DFT results

compound  space group  system  theory  result
Ni7Ge  Fm-3m  -  SevenNet-l3i5 (machine-learned potential)  formation energy -0.13 eV per atom
Zn2AgCu3Si2Te8  C2  -0.5% biaxial strain in the (010) plane  r²SCAN  volume 27.3 Å³ per atom